DFT results

InAlO3 [R3c, #161], -1% uniaxial strain along [1-100] by HSE06@PBE -> calculated direct band gap 4.103 eV
Hf2ZrTiO8 [Cm], at 2 GPa by GGA-PBEsol -> CBM effective mass 1.00 mₑ
Mg2AsBr [R3m, #160] by r²SCAN+D3(BJ) -> average volume per atom 28.0 A^3/atom
In3AlO6 [R3, #146], +1.5% biaxial strain in the (11-20) plane by HSE06@PBE -> calculated energy gap 3.18 eV